DFT results

Within DFT-HSE06, the molybdenum vacancy in MoSe16W7 (P-6m2) is found to have an E_CBM - E(−1/−2) of 0.39 eV. perovskite CaS3Zr (Pnma) was studied in HSE06 with spin–orbit coupling, where its undoped electrical conductivity over relaxation time along the a axis at 900 K equals 2.9e-05 ×10¹⁸ per Ω m s, its intrinsic b-axis conductivity per unit relaxation time (σ_b/τ) at T = 900 K equals 3.9e-05 ×10¹⁸ per Ω m s and its undoped electrical conductivity over relaxation time along the c axis at 900 K equals 2.4e-05 ×10¹⁸ per Ω m s. Within r2SCAN with spin–orbit coupling, CrMn2Ni (P4/mmm) is found to have an orbital moment per Cr atom (M ∥ c) of -0.012 μB, an orbital moment per Mn atom (M ∥ c) of 0.010 μB, an orbital magnetic moment of chromium with spins along the a axis of -0.012 μB and an orbital magnetic moment of manganese with spins along the a axis of 0.010 μB. Within DFT-r2SCAN, CoIr2Ru (I4/mmm) is found to have an electric field gradient (EFG) V_zz at cobalt nuclei of -1.01 ×10²¹ V/m², a size of the Co NMR quadrupolar coupling C_Q of 10.3 MHz and a highest Co NQR frequency of 2.20 MHz. Nb vacancy in CuNb3O8 (P21/c) (site 4e at 0.25 0.75 0.42) was studied in r2SCAN with HSE06 band edges (remark: further charges may be stable), where its E(−3/−4) - E_VBM equals 0.25 eV. Hole transport in AsSbTe3 (C2/m) was studied in HSE06 with spin–orbit coupling, where its maximum S²σ/τ at 600 K for abs(S) ≥ 100 μV/K equals 37 ×10¹⁰ W/(m K² s). SiC0.282 glass (mass density 2.515 g cm⁻³) was studied in r2SCAN+rVV10 (remark: a learned potential made the glass; the Young's modulus and mean bond length missed their lab checks), where its average coordination number Z equals 3.948. Within HSE06 with spin–orbit coupling, hole transport in As2O7Ti (C2/c) is found to have a peak thermoelectric power factor per relaxation time at 900 K of 16 ×10¹⁰ W/(m K² s). Within r2SCAN+rVV10, Hg2O4S (P2/c) is found to have an electric field gradient (EFG) V_zz at mercury nuclei of -46.3 ×10²¹ V/m², a Hg quadrupolar asymmetry parameter η_Q of 0.08, a size of the Hg NMR quadrupolar coupling C_Q of 433 MHz and a highest Hg NQR frequency of 217 MHz. Within r2SCAN with HSE06 band edges, a nitrogen-on-oxygen substitution in La3O3Sb (C2/m) (site 4i at 0.34 0 0.99, in the growth that favours it most) is found to have a defect formation energy with E_F halfway between the VBM and CBM of -0.61 eV. Within r2SCAN+rVV10, AgAuCl2I2 (C2/c) is found to have an electric field gradient (EFG) V_zz at gold nuclei of -6.77 ×10²¹ V/m², an Au quadrupolar asymmetry parameter η_Q of 0.16, a size of the Au NMR quadrupolar coupling C_Q of 89.5 MHz and a highest Au NQR frequency of 45.0 MHz. AsIrSe (Pbca) was studied in DFT-r2SCAN, where its electric field gradient (EFG) V_zz at iridium nuclei equals -5.03 ×10²¹ V/m², its Ir quadrupolar asymmetry parameter η_Q equals 0.85, its size of the Ir NMR quadrupolar coupling C_Q equals 99.3 MHz and its highest Ir NQR frequency equals 55.3 MHz. Within HSE06 with spin–orbit coupling, hole transport in I2PdTe (P-1) is found to have a maximum S²σ/τ at room temperature for abs(S) ≥ 100 μV/K of 8.3 ×10¹⁰ W/(m K² s). Within r2SCAN+rVV10, AsBa2 (Fm-3m) is found to have an E_above_hull of 13 meV/atom, a cohesive energy (E_coh) of 3.64 eV atom⁻¹, a density of states at the Fermi level of 0.33 per eV per atom, an unenhanced Sommerfeld coefficient γ of 2.31 mJ/(mol K²) and a D_calc of 4.89 g/cm³. Within DFT-r2SCAN, LiAc4AuO8 (Cmmm) is found to have an electric field gradient (EFG) V_zz at gold nuclei of 21.2 ×10²¹ V/m² and an Au quadrupolar asymmetry parameter η_Q of 0.01. Within DFT-r2SCAN, HfPd2Pt5 (Fmmm) is found to have an electric field gradient (EFG) V_zz at hafnium nuclei of -5.77 ×10²¹ V/m², a Hf quadrupolar asymmetry parameter η_Q of 0.47, a size of the Hf NMR quadrupolar coupling C_Q of 470 MHz, a highest Hf NQR frequency of 98.4 MHz and an electric field gradient (EFG) V_zz at palladium nuclei of 0.60 ×10²¹ V/m². Within r2SCAN+rVV10, GeOSe (P21/c) (at 300 K) is found to have a median lifetime of phonons carrying heat along the best-conducting direction of 4.9 ps. Fm-3m PbS(110) on P2/c ScNbO4(110) was studied in r2SCAN+rVV10 with HSE06 band edges (remark: this method missed its lab check), where its E_c(PbS) - E_c(ScNbO4) equals -1.38 eV. Within DFT-r2SCAN, Ba5RhAu (C2/c) is found to have an electric field gradient (EFG) V_zz at gold nuclei of -29.6 ×10²¹ V/m², an Au quadrupolar asymmetry parameter η_Q of 0.24, a size of the Au NMR quadrupolar coupling C_Q of 391 MHz and a highest Au NQR frequency of 197 MHz. Within r2SCAN+U shifted to the HSE06 gap, LaO6SrTi2 (Pc) is found to have an α_direct at λ = 589 nm of 6.8 per μm. Within DFT-r2SCAN, the 193Ir Mössbauer spectrum of Ba4IrAg (C2/c) is found to have a quadrupole splitting ΔE_Q of Ir of -3.43 mm/s, an electric field gradient (EFG) V_zz at iridium nuclei of -20.6 ×10²¹ V/m² and an Ir quadrupolar asymmetry parameter η_Q of 0.69. NiPt2Ti (I4/mmm) was studied in DFT-r2SCAN, where its electric field gradient (EFG) V_zz at platinum nuclei equals 11.4 ×10²¹ V/m² and its Pt quadrupolar asymmetry parameter η_Q equals 0.00. B2 YbZn (Pm-3m) was studied in DFT-r2SCAN, where its temperature coefficient of resistivity at room temperature equals 0.35 % per K, its volume resistivity at 77 K equals 2.4 μΩ cm, its resistivity of a 8 nm nanowire along the most favorable of the three axes at room temperature equals 23 μΩ cm, its current-weighted electron mean free path at room temperature equals 11 nm, its Drude momentum relaxation time at room temperature equals 21 fs and its κ_e (Wiedemann–Franz, 300 K) equals 61 W/mK. Au6FePd5 (Immm) was studied in r2SCAN with spin–orbit coupling, where its magnetocrystalline anisotropy coefficient equals 0.39 MJ/m³, its MCA energy equals 0.47 meV per magnetic atom, its anisotropy field B_a equals 3.9 T, its magnetic hardness parameter κ equals 2.82 and its theoretical maximum energy product equals 12 kJ/m³. Within r2SCAN+rVV10 shifted to the HSE06 gap, As4Ba3O (P2_1/c) is found to have a direct absorption onset at α = 10 μm⁻¹ of 1.92 eV. Within DFT-r2SCAN, a Hf5Sn3 contact to Ga2AsSb (110) is found to have an interface energy per unit area of 0.32 J/m2. Within r2SCAN shifted to the HSE06 gap, AgB2HfO6 (C2/c) is found to have an α_direct at λ = 589 nm of 16 per μm. IrNiO4 (Cmmm) was studied in r2SCAN+U, where its size of the Ir NMR quadrupolar coupling C_Q equals 568 MHz and its highest Ir NQR frequency equals 325 MHz. Within r2SCAN with spin–orbit coupling, F6FeK3 (Fm-3m) is found to have an orbital magnetic moment of iron with spins along [1 1 −1] of 0.011 μB and an orbital magnetic moment of iron with spins along [1 −1 0] of 0.011 μB. Within DFT-r2SCAN, BaCaGa (C2/m) is found to have a ρ × λ (worst axis) of 94.7 ×10⁻¹⁶ Ω m². Within r2SCAN with spin–orbit coupling, Ni5Pd2V (Pbam) is found to have a magnetocrystalline anisotropy coefficient of 0.46 MJ/m³, a MCA energy of 0.045 meV per magnetic atom, an anisotropy field B_a of 5.0 T, a magnetic hardness parameter κ of 3.30 and a theoretical maximum energy product of 10 kJ/m³. An oxygen interstitial in Ga2Na8O7 (P2_1/c) (in the growth that favours it most) was studied in r2SCAN with HSE06 band edges, where its E_f(q = +1, E_F = E_VBM) equals 0.56 eV.